Calculated properties

| compound | symmetry | case | functional | remark | result |
|---|---|---|---|---|---|
| monoclinic ZrO2 | - | osmium-on-zirconium substitution (OsZr), charge -1, spin 1/2, about C1 symmetry, nucleus: Zr with 7 O at 2.04 to 2.29 Å, 3.34 Å from the atom with the most spin | PBEsol on HSE06 geometries | not checked against measurements | CQ(⁹¹Zr) -25.7 MHz |
| HfC | Fm-3m | platinum-on-hafnium substitution (PtHf) | r2SCAN | not checked against measurements | solution energy of Pt relative to bulk Pt and bulk Hf 5.24 eV |
| non-crystalline In-Ga oxide of metal composition In:Ga = 1:2 | - | O atom (bonded to 3 In; to 3 In and 1 Ga without the defect; 2.59 Å from the defect) at interstitial H (charge -1; as a hydroxyl; nearest metals Ga at 2.3 Å, In at 2.5 Å, In at 2.5 Å, In at 2.8 Å and Ga at 3.1 Å) | r2SCAN | not checked against measurements; a learned potential made the glass; metals trap two of the electrons, and in HSE06 such forms are almost never as stable as charge +1; includes a lasting rearrangement of the glass; without the cell's charged background, about 0.2 eV higher per unit of positive charge; with the core hole its sign may differ | initial-state ΔBE(O 1s) vs. the O mean in the defect-free film -0.64 eV; O 1s binding energy shift in the initial-state approximation, relative to the same atom without the defect -1.08 eV |
| reaction iPr-amd* → CH3CH(CH3)NCCH3* + CH3CH(CH3)N* on Al-terminated Ni2Al3(10-11) | - | iPr-amd: N,N'-diisopropylacetamidinate | harmonic transition-state theory on RPBE//rev-vdW-DF2 | - | log10 k_fwd (s⁻¹) at 200 °C 3.4; log10 k_fwd (s⁻¹) at 300 °C 5.0; log10 k_fwd (s⁻¹) at 400 °C 6.1; log10(k_rev/s⁻¹) at 300 °C, per site at unit coverages 0.6 |
| amorphous 2:3:1 indium-gallium-zinc oxide | - | O atom (bonded to 3 In and 1 Zn; 3.80 Å from the defect) at an O vacancy with one H 3.0 Å away (charge -1; as H on metal; the missing O was bonded to 2 Ga and 1 Zn; the metals nearest to the vacant site are Zn at 1.8 Å, In at 2.0 Å, In at 2.5 Å, Ga at 3.3 Å and Ga at 3.5 Å) | LAK on r2SCAN geometries | such values missed their lab check; a learned potential made the glass; metals trap two of the electrons, and in HSE06 such forms are almost never as stable as charge +1; includes a lasting rearrangement of the glass | ¹⁷O C_Q 3.26 MHz |
| clean (0001) surface of ruthenium | - | band of the O-C stretch of CH bonded to two C and O (mixed with the C-C stretch of CH3 bonded to C; rock of CH3 bonded to C; one mode per cell) at the reacting site after the step AlMe2(OiPr) → AlMe(OiPr)* + Me*, cell area 1.0 nm² | rev-vdW-DF2 | such values missed their lab check in r2SCAN+rVV10; the product may have lower forms | band position (harmonic approximation) 920 cm⁻¹ |
| adsorbed tantalum cluster of 6 atoms on single-layer MoTe2 | - | lowest-energy 3D or upright configuration | r2SCAN+rVV10 | the program warned about an electronic state | shortest intracluster Ta–Ta distance 2.60 Å; shortest distance to a surface Te atom 2.73 Å; Bader charge transfer from the cluster to the support (positive when the cluster loses electrons) 1.47 e; cluster net spin magnetic moment from Hirshfeld analysis 1.5 μB; cluster/support interaction energy with the isolated cluster kept at its adsorbed geometry (positive for attraction) 6.13 eV |
| amorphous Ga-Zn oxide (Ga:Zn = 5:1) | - | Ga atom (bonded to 5 O; 2.82 Å from the defect) at interstitial H (charge -1; as a hydroxyl; nearest metals Zn at 2.5 Å, Ga at 2.5 Å, Ga at 2.5 Å, Ga at 2.6 Å and Ga at 2.8 Å) | r2SCAN | not checked against measurements; a learned potential made the glass; metals trap two of the electrons; includes a lasting rearrangement of the glass; without the cell's charged background, about 0.2 eV higher per unit of positive charge; with the core hole its sign may differ | initial-state ΔBE(Ga 1s) vs. the Ga mean in the defect-free film -0.20 eV; Ga 1s binding energy shift in the initial-state approximation, relative to the same atom without the defect 0.13 eV |
| the reaction AlBrCl2* → AlBrCl* + Cl* on Al-terminated D023-ZrAl3(110) | - | - | RPBE//rev-vdW-DF2 | - | Ea from the adsorbed reactant 0.11 eV; transition-state energy referenced to the vapour-phase reactant -1.29 eV |
| fluorinated wurtzite ZnO(10-10), with 11.9 F per nm² | - | surface Zn atom (bonded to 2 F and O, and to Cl of the adsorbate; 1.3 Å below the adsorbate-free surface's top heavy atom) beside reacted BCl3 (split into BCl2 (on O) and Cl (on Zn)), coverage 0.75 per nm² | r2SCAN ΔSCF on r2SCAN+rVV10 geometries | its lab check passed, but had no case like this; the surface is metastable, as it has a lower form; other products may be lower | Zn 2p3/2 core-level shift with respect to the substrate line 0.70 eV; initial-state Zn 2p3/2 chemical shift referenced to the substrate signal -0.09 eV; final-state contribution to the Zn 2p3/2 core-level shift relative to the substrate peak 0.79 eV |
| amorphous In3GaZn2O8 with an amorphous HfO2 overlayer | - | added O atom (bonded to 3 Hf at 2.13 to 2.23 Å; 2.8 Å into the amorphous HfO2 from the interface) at interstitial O (charge 0; 2.8 Å into the amorphous HfO2 from the interface) in a stack | PBEsol ΔSCF on HSE06 geometries | atoms' shifts narrowly missed their lab check; one small model of the interface; includes a wider rearrangement of the stack; atoms move off their sites | EB − ⟨EB⟩ for O 1s (average taken inside the amorphous HfO2 without the defect) -0.15 eV; initial-state contribution to the O 1s core-level shift relative to the mean line position inside defect-free amorphous HfO2 0.05 eV; screening contribution to the O 1s binding-energy shift with respect to the average inside the a-HfO2 without the defect -0.20 eV |
| diffusive transport of zirconium along the Cu(111)/TiN(111) coincidence interface (TiN terminated by N) | - | 4:3 coincidence cell, rotation angle 30°, TiN strained by -2.4% and -2.4% | r2SCAN | this method missed its lab check; an idealized interface; may depend on the cell's width | relative energy of the Zr interstitial or interstitialcy, referenced to the most stable Zr state there 2.88 eV |
| rearranged OH-terminated amorphous Ta2O5 after adsorption of 3.1 HCl/nm² | - | 1.27 nm² surface cell | HSE06//r2SCAN+rVV10 | one patch of a glass that a learned potential made; the starting surface has a lower form | change in the vacuum level from the unmodified surface, with potentials aligned deep in the slab 1.13 eV |
| breakdown of CCHCHCHC already adsorbed on rhodium (100) into CHCHCHC* and adsorbed C | - | - | harmonic transition-state theory on optB88-vdW//rev-vdW-DF2 | the same calculation in rev-vdW-DF2 missed its lab check on barriers | log10 k_fwd (s⁻¹) at 200 °C 0.4; log10 k_fwd (s⁻¹) at 300 °C 2.6; log10 k_fwd (s⁻¹) at 400 °C 4.2; log10(k_rev/s⁻¹) at 300 °C, per site at unit coverages 0.1 |
| SiC | F-43m | in biaxial tension in (100), equal strains in the plane, free along its normal | r2SCAN | - | average in-plane true stress at 12% biaxial strain 38.3 GPa; average in-plane true stress at 14% biaxial strain 42.4 GPa; average in-plane true stress at 16% biaxial strain 45.9 GPa; average in-plane true stress at 18% biaxial strain 48.8 GPa; average in-plane true stress at 20% biaxial strain 51.0 GPa; average in-plane true stress at 22% biaxial strain 52.6 GPa |
| HfO2 | Pca2_1 | nitrogen-on-oxygen substitution paired with a nitrogen-on-oxygen substitution (NO–NO), charge -1, spin 1/2, on the O site with 3 Hf at a mean 2.10 Å and the O site with 4 Hf at a mean 2.18 Å, about C1 symmetry, nucleus: Hf with 6 O at 2.02 to 2.24 Å and 1 N at 2.17 Å, 2.17 Å from the atom with the most spin | DD-PBE0 on HSE06 geometries | this charge is never the stable one; the electron may be partly the host's own | spin-up minus spin-down electron count in the atom's Voronoi cell -0.002 electrons |
| CoSi | P2_13 | randomly distributed C interstitials, c = 6.2/100 per lattice site, FM starting guess | PBEsol | the interstitials may not be on their most stable site; a cell changed shape, which a film might not allow; not fully relaxed | site-averaged absolute magnetic moment 0.00 μB; maximum absolute atomic magnetic moment 0.01 μB |
| fluorinated (111) face of bixbyite-structured In2O3 carrying 3.4 bridging fluorine atoms per square nanometer | - | C atom (in C5H7O2; bonded to 3 H and C; one of 2 alike) of reacted acetylacetone (enol) (split into C5H7O2 (on In) and H (on O)), adsorbed at an areal density of 0.56/nm² | HSE06 ΔSCF on r2SCAN+rVV10 geometries | its lab check passed, but had no case like this; other products may be lower | EB(C 1s) (adsorbate-free surface E_vac = 0, calibrated to one experimental line) 290.27 eV |
| RuTi | Pm-3m | magnesium diffusion via vacancies, substitutional on the Ti site, paired with a Ti vacancy, chemical potentials limited by the elemental phases or spontaneous vacancy formation, competing compounds neglected | optB86b-vdW on r2SCAN geometries | the same calculation in r2SCAN missed its lab check; may not be converged with the cell's size; an upper bound; diffusion in real samples may be far faster | activation energy of diffusion with equilibrium vacancies, Ru-rich 4.83 eV; activation energy of diffusion with equilibrium vacancies, Ti-rich 6.36 eV |
| Cu | Fm-3m | substitutional-interstitial Co-H pair (Co on the Cu site), periodic simulation cell of 108 sites | r2SCAN | not checked against measurements; a lower filling of the d orbitals may be missing | binding energy Eb in the most energetically favorable arrangement identified (positive values indicate attraction) 0.092 eV |
| Sc_Al–V_N pair at the 180° domain wall lying in the (21-30) plane of wurtzite AlN | - | an IDB* broken by a kink at every 2.5 cells, which steps forward by shifting these kinks along, carrying one defect of charge +1 on every 123 Å² of wall, placed at (0.333, 0.667, 0) and (-0.333, 0.333, 0) in the cell of the non-polar parent | LDA on r2SCAN+rVV10 geometries | not checked against measurements; uncorrected for its images' field, which can attract the wall | energy of attraction between the defect and the domain wall (negative if they repel) 0.365 eV; abs(ΔE) between the two domains 0.001 eV |
| diamond (111) (H-terminated apart from the reacting site) | - | reaction H(g) + CH3* → CH4(g) (abstraction by a radical) at a surface C atom, neighbouring C site occupied by H, cell area 0.88 nm² | rev-vdW-DF2//r2SCAN+rVV10 | r2SCAN+rVV10 missed its lab check on barriers | activation barrier relative to the adsorbed state 0.91 eV; ETS − E(separated reactants) 0.87 eV; reverse activation energy from the adsorbed products 2.21 eV |
| H transfer to the surface (SiH4* → SiH3* + H*) on the Si-terminated NbSi2(10-12) slab with a preadsorbed Br layer of 6.5 atoms nm⁻² | - | surface cell area 1.53 nm² | rev-vdW-DF2 | the surface itself rearranges | Si-H bond length in the transition state (breaking bond) 2.17 Å; imaginary frequency of the transition state (magnitude, rigid slab) 477 cm⁻¹; q_ads(TS), net Bader charge -0.48 e; ZPE difference between transition state and initial state -0.04 eV |
| In DB (neighbors: 2 As, 1 O) near the HfO2/InAs(001) interface (In-terminated InAs) | - | 0.3 Å into the InAs from interface 1, the upper cation-terminated (001) face of InAs against HfO2, total charge +1, reaction: In-H → bare In + H in a nearby bond | r2SCAN | one path at one site in one model; the bonds that change differ from those named; only H's modes are counted, with one too many at the saddle; not checked against measurements | zero-point vibrational energy (ZPVE) correction to the forward barrier height, with H 0.005 eV; zero-point vibrational energy (ZPVE) correction to the forward barrier height, deuterium case 0.004 eV; ZPE(transition state) − ZPE(final state) for hydrogen -0.017 eV; zero-point vibrational energy correction to the reverse activation barrier, deuterium isotope -0.012 eV; zero-point energy contribution to ΔE of reaction, with hydrogen 0.022 eV; reaction ZPE change, products minus reactants, with D 0.016 eV |
| the reaction Al(C2H5)* + H* → Al* + C2H6* on Al/Cu-terminated θ-CuAl2(101) | - | - | RPBE//rev-vdW-DF2 | - | ΔE‡ from the separately adsorbed reactants 1.56 eV |
| the reaction Ir(CH2CHCH2)* → Ir(CH2CHCH)* + H* on Si-terminated IrSi(011) (axes b < a < c) precovered with 15.3 Si per nm² | - | 1.57 nm² cell | optB88-vdW//rev-vdW-DF2 | the same calculation in rev-vdW-DF2 missed its lab check on clean surfaces' barriers; the surface itself rearranges; the layer is metastable | Ea,rev (from separately adsorbed products) 2.28 eV |
| BAs (F-43m) with Si on 3.12% of the B sites (1.1×10²¹ cm⁻³) | - | periodic array of neutral dopants, at the undoped r2SCAN lattice, no spin-orbit coupling | LAK on r2SCAN geometries | not checked against measurements | v_doped/v_undoped (band velocity at the Fermi surface, supercell folding corrected) 0.98; retained spectral weight (unfolded band, Fermi surface) 95 %; fraction of the band's weight on silicon at the Fermi surface 5.1 %; percentage contribution of the replaced atom to the undoped band at the Fermi level 1.4 % |
| otherwise adsorbate-free In0.5Ga0.5As(110) surface | - | reaction H* + H* → H2(g) (recombinative desorption) at two bonded surface atoms (Ga-H and As-H), 1.46 nm² surface cell | ωB97M-V//r2SCAN+rVV10 | not checked against measurements; one random arrangement of the alloy | ΔE_rxn (separated products) 0.13 eV; ΔE(ads. products), pre-desorption reaction energy 0.03 eV; desorption energy of the volatile product 0.11 eV |
| amorphous InGaZn4O7 with an amorphous Al2O3 overlayer | - | added N atom (bonded to 2 Al at 1.84 to 2.32 Å and 3 Zn at 1.90 to 2.15 Å; 0.1 Å into the amorphous InGaZn4O7 from the interface) at an O vacancy with 2 N in place of 2 O beside it (charge 0; 0.7 Å into the amorphous Al2O3 from the interface) in a stack | PBEsol ΔSCF on HSE06 geometries | atoms' shifts narrowly missed their lab check; one small model of the interface; includes a wider rearrangement of the stack; atoms move off their sites | XPS binding energy of N 1s from the valence-band edge of amorphous InGaZn4O7, with single-line calibration to experiment 395.49 eV |
| ScF3(100) at its fivefold site | - | reaction Sc* + 3 F* + 3 Htfac(g) → Sc vacancy + Sc(tfac)3(g) + 3 HF(g) (tfac = trifluoroacetylacetonate) at a top Sc atom (originally bonded to 5 F), 1.62 nm² surface cell | rev-vdW-DF2//r2SCAN+rVV10 | r2SCAN+rVV10 missed its lab check on which materials etch; includes a rearrangement of the surface; the vacancy's form may be peculiar to r2SCAN+rVV10 | net reaction energy per atom removed 3.93 eV |
| alpha-quartz SiO2 | P3221 | Ge on Si's site next to Sn on Si's site, charge -1, spin 1/2, about C1 symmetry, nucleus: Sn with 4 O at 1.97 to 2.08 Å, part of the defect and with the most spin | HSE06 | a lower, rearranged state exists; the isotropic part lacks core polarization | a_iso(¹¹⁹Sn) -13112 MHz; ¹¹⁹Sn dipolar hyperfine coupling T (A∥ = a_iso + 2T) -173 MHz |
| reaction Si3H8* → SiH3SiHSiH3* + H* on Si-terminated PtSi(011) (axes b < a < c) precovered with 3.8 CH2CHCH2 per nm² | - | surface cell area 1.58 nm² | rev-vdW-DF2 | - | Si-H bond length in the transition state (breaking bond) 1.73 Å; imaginary frequency of the transition state (magnitude, rigid slab) 258 cm⁻¹; q_ads(TS), net Bader charge 0.06 e; ZPE difference between transition state and initial state -0.03 eV |